hybrid DFT (HSE06) predicts that a defect pair of Hf-site Ta and Hf-site Al (Ta_Hf–Al_Hf) in hafnium dioxide (space group Pca21, no. 29) (charge -1, spin 1/2, about C1 symmetry, nucleus: O with 1 Al at 2.04 Å, 2 Hf at 2.15 to 2.28 Å and 1 Ta at 2.26 Å, 2.26 Å from the atom with the most spin) (remark: the electron may be partly the host's own) has a ¹⁷O principal hyperfine coupling constant (smallest in magnitude) of 2.73 MHz, an intermediate-magnitude principal value of the ¹⁷O hyperfine tensor of 4.37 MHz, a ¹⁷O HFC principal value Aii (greatest in magnitude) of -8.61 MHz and a core-polarisation term of the isotropic ¹⁷O HFCC of 1.97 MHz.

PBEsol (partly with r2SCAN force constants) + T-matrix and Boltzmann transport gives O-site As (As_O) in indium gallium zinc oxide (space group R3m, no. 160) (ordered model, (1 Ga + 3 Zn)-coordinated O site, charge -1, no free-carrier scattering, 1e20 defects/cm³) (remark: the same calculation in r2SCAN missed its lab check on dopants that give free carriers; the defect's scattering is probably a little low; the change in the bonds probably reaches beyond the atoms calculated; the real, disordered material conducts heat much less well) an in-plane (⊥ c) lattice thermal conductivity at 300 K of 17.5 W m-1 K-1 and a lattice contribution to the thermal conductivity in the c direction at 300 K of 13.2 W m-1 K-1.

transition-state theory on PBEsol with r2SCAN+rVV10's prefactor gives a single Bi adatom at a close-packed step of Au(100) (remark: the same calculation in r2SCAN+rVV10 missed its lab check on barriers) a step-edge diffusion hop rate per path along the lower side of the step at 25 °C of 210000 s⁻¹, a step-edge diffusion hop rate per path along the lower side of the step at 100 °C of 5.2e+06 s⁻¹, a step-edge diffusion hop rate per path along the lower side of the step at 250 °C of 2e+08 s⁻¹ and a step-edge diffusion hop rate per path along the lower side of the step at 400 °C of 1.6e+09 s⁻¹.

r2SCAN+rVV10//rev-vdW-DF2 predicts that the reaction Ti(CH3)Cl3* + SiI3* → Ti(CH3)Cl2* + SiClI3* on the Si/Ti-terminated Ti5Si3(0001) surface (remark: this method puts whole depositions too far uphill; run without spin, with rev-vdW-DF2's change with spin added; the program warned about an electronic state; an adsorbed state has a lower form, perhaps behind a barrier; a pose with a barely broken bond is lower) has a ΔE of reaction with adsorbates at infinite separation of 1.79 eV.

r2SCAN+rVV10 predicts that a single S atom adsorbed on Ru(10-10) (remark: this method missed its lab check on barriers; the slab's magnetism may be an artefact) has an Ea for hopping along the fast-diffusion direction of 0.591 eV.

DFT (r2SCAN) gives sulfur trapped by the carbon vacancy in tungsten carbide (space group P-6m2, no. 187) (S next to 6 W and 8 C) a Bader charge on S of -1.06 e and a sulfur atomic volume V from Bader partitioning of 12.4 Å^3.

PBEsol on HSE06 geometries gives Al-site Na (Na_Al) in α-aluminium oxide (charge 0, spin 1, about C1 symmetry, nucleus: O with 4 Al at 1.87 to 2.03 Å, 2.18 Å from the atom with the most spin) an a_iso(¹⁷O) of -16.2 MHz, an axial component of the ¹⁷O hyperfine tensor, (A∥ − A_iso)/2 of -20.2 MHz, a CQ(¹⁷O) of -4.03 MHz and an atomic spin population (Voronoi partitioning) of 0.251 electrons.

LAK on r2SCAN geometries predicts that an O atom (bonded to 2 Ga and 2 Zn; 3.17 Å from the defect) at an O vacancy holding one H (charge -1; as H on metal; the missing O was bonded to 3 Ga; nearest metals Ga at 1.6 Å, Ga at 1.7 Å, Ga at 2.2 Å, Ga at 3.2 Å and Ga at 3.3 Å) in amorphous Ga-Zn oxide (Ga:Zn = 5:1) (remark: such values missed their lab check; a learned potential made the glass; metals trap two of the electrons; the sign means little, as η is near 1) has a ¹⁷O quadrupolar coupling constant C_Q of -2.58 MHz.

DFT (r2SCAN) predicts that an In atom (bonded to 6 O; 3.59 Å from the defect) at an O vacancy (charge 0; the missing O was bonded to 1 In, 2 Ga and 1 Zn; nearest metals Ga at 1.8 Å, In at 1.8 Å, Zn at 2.5 Å, Ga at 2.5 Å and Ga at 3.5 Å) in amorphous oxide with a metal composition of In:Ga:Zn = 3:2:1 (remark: not checked against measurements; a learned potential made the glass; with the core hole its sign may differ) has an In 1s BE shift (initial state only) vs. mean In BE of the defect-free film of 0.32 eV and an initial-state In 1s core-level binding energy shift relative to the same atom in the defect-free structure of 0.14 eV.

rev-vdW-DF2//r2SCAN+rVV10 predicts that the reaction O-H* + SiCl4 + NMe3 → O-SiCl3* + NMe3·HCl (first ligand exchange) on hydroxylated α-cristobalite SiO2(101) (single silanols, 4.9 OH/nm²) (1.63 nm² cell) (remark: r2SCAN+rVV10 missed its lab check on barriers; a lower path may exist) has a forward barrier from the adsorbed state of 0.74 eV, an ETS relative to the separated reactants of -0.57 eV, an activation barrier for the reverse reaction, starting from the adsorbed products of 1.80 eV and a maximum rise in energy from any state to a later one on the full reaction and desorption profile of 1.33 eV.

DFT (PBEsol) predicts that adsorbed atomic F on the (110) surface of NiAl (space group Pm-3m) (unreconstructed, with the step along [1-11], on the vicinal (5 4 -1) surface with terraces 10.5 Å wide, one F per 9.9 Å of step, with F at the step, bonded to 1 Al of the step's edge) (remark: not checked against measurements) has a relative energy ΔE with respect to the most favorable terrace site of -0.57 eV.

rev-vdW-DF2 gives the dissociation of adsorbed SiH3Cl into adsorbed SiH2Cl and H on the Si-terminated C54-TiSi2(111) surface precovered with 3.7 N(CH3)2/nm² (1.36 nm² cell) (remark: this method missed its lab check on clean surfaces' barriers; any barrier to entering the layer is left out; no saddle, as the path falls straight to the products) an energy of the highest point on the proposed path relative to the gas-phase reactant of -0.20 eV.